amorphous In-Ga-Zn-O (In:Ga:Zn = 1:1:4), Zn atom (bonded to 4 O; 3.61 Å from the defect) at interstitial H (charge -1; as H on metal; nearest metals Zn at 1.7 Å, In at 2.0 Å, Zn at 2.4 Å, Zn at 3.1 Å and Ga at 3.3 Å) by LAK on r2SCAN geometries (remark: such values missed their lab check; a learned potential made the glass; usually not the lowest form at this charge; the sign means little, as η is near 1) => nuclear quadrupole coupling constant C_Q of ⁶⁷Zn 20.1 MHz